First-principles data

Q: What does rev-vdW-DF2 give for SiH$_4$ adsorbed on Rh(111) precovered with 2.5 Me-amd per nm² (1.57 nm² cell, Me-amd: N,N'-dimethylacetamidinate) (remark: it may split as it lands)?
A: The intra-adsorbate Si–H bond length is 1.49 Å.

Task: estimate the rev-vdW-DF2 result for SiH3Cl adsorbed on Si-terminated CoSi2(111) precovered with 9.9 Cl per nm² (1.12 nm² cell) (remark: the surface itself rearranges; the layer has a lower arrangement that the search missed; may include a further rebuilding of the surface).
Answer: intra-adsorbate Si–H bond length 1.49 Å and intra-adsorbate Si–Cl bond length 2.07 Å

Task: estimate the rev-vdW-DF2 result for the SiH$_4$ adsorbate on the Si termination of NiSi$_2$(111) with an existing CH$_2$CHCH$_2$ adlayer (5.2 CH$_2$CHCH$_2$ nm⁻²) (supercell area of 1.15 nm²) (remark: the surface itself rearranges; the layer has a lower arrangement that the search missed; the search may have missed a lower arrangement of the layer).
Answer: intra-adsorbate Si–H bond length 1.49 Å